Computed values

## Cd4SiS4Cl4 [F-43m]
r2SCAN+rVV10 results
ionisation energy of a hydrogen-like donor: 30.6 meV
hydrogenic donor radius: 22.3 Å
static relative permittivity ε_r screening a point charge: 10.5

## CaMgTe2 [R-3m]
r2SCAN+rVV10 results
ionisation energy of a hydrogen-like donor: 34.9 meV
hydrogenic donor radius: 13.4 Å
static relative permittivity ε_r screening a point charge: 14.9

## HgIn4Ge4Si5As6 [Cc]
r2SCAN meta-GGA results
ionisation energy of a hydrogen-like donor: 2.1 meV
hydrogenic donor radius: 195.3 Å

## Tb2CdS4 [Pnma]
r2SCAN meta-GGA results
ionisation energy of a hydrogen-like donor: 61.7 meV
hydrogenic donor radius: 8.2 Å
static relative permittivity ε_r screening a point charge: 14.2